{"compound": "Sr2Sc4S5O3", "space_group": "Amm2", "method": "DFT-PBEsol", "harmonic average of the effective mass of holes over crystal directions [m_0]": 0.655}
{"compound": "YMn3AlGa3O12", "space_group": "#148", "method": "DFT-PBEsol", "remark": "not the ground state", "harmonic average of the effective mass of holes over crystal directions [m_0]": 2.599, "modulus of rigidity (Hill average) [GPa]": 106.8, "modulus of elasticity (Hill average) [GPa]": 274.9, "maximum zone-centre vibrational frequency of the computational cell [cm⁻¹]": 656.6, "max. atomic spin moment ms [μ_B]": 3.325, "excess enthalpy over a mechanical mixture of Im-3 YMn3Al4O12 and Im-3 YMn3Ga4O12 [meV per atom]": 2.687}
{"compound": "ordered BiOCl0.5Br0.5", "space_group": "#99", "system": "freestanding sheet, 1 layer", "method": "r²SCAN+rVV10", "remark": "doubtful", "harmonic average of the effective mass of holes over crystal directions [m_0]": 1.075}
{"compound": "ScSnSbTe4", "space_group": "Cm", "method": "r²SCAN+rVV10", "harmonic average of the effective mass of holes over crystal directions [m_0]": 0.496}
{"compound": "B3 magnesium selenide", "method": "DFT-r2SCAN", "harmonic average of the effective mass of holes over crystal directions [m_0]": 0.571}
{"compound": "ordered Cd0.2Hg0.2Zn0.6Te", "space_group": "#160", "method": "r²SCAN+D4", "harmonic average of the effective mass of holes over crystal directions [m_0]": 0.205}
{"compound": "CaUO4 (calcium uranate)", "space_group": "#166", "method": "DFT-r2SCAN", "remark": "doubtful", "harmonic average of the effective mass of holes over crystal directions [m_0]": 1.752}
{"compound": "ordered In0.5Ga0.5BAs2", "space_group": "#1", "method": "DFT-r2SCAN", "harmonic average of the effective mass of holes over crystal directions [m_0]": 0.157}
{"compound": "In2Al3P3S3", "space_group": "#25", "method": "DFT-r2SCAN", "harmonic average of the effective mass of holes over crystal directions [m_0]": 1.094, "modulus of rigidity (Hill average) [GPa]": 26.51, "modulus of elasticity (Hill average) [GPa]": 67.88, "polycrystalline Poisson's ratio ν (Hill average)": 0.280, "polycrystalline P-wave velocity [km/s]": 5.174, "aggregate shear-wave velocity VS [km/s]": 2.858}
{"compound": "Hf3S4Se2", "space_group": "#157", "method": "r²SCAN+D3(BJ)", "harmonic average of the effective mass of holes over crystal directions [m_0]": 0.736}
{"compound": "ordered Ga0.2Al0.8As", "space_group": "#119", "method": "DFT-r2SCAN", "harmonic average of the effective mass of holes over crystal directions [m_0]": 0.241}
{"compound": "At2Br", "space_group": "C2", "system": "sheet, 3 layers", "method": "r²SCAN+D3(BJ)", "harmonic average of the effective mass of holes over crystal directions [m_0]": 1.100}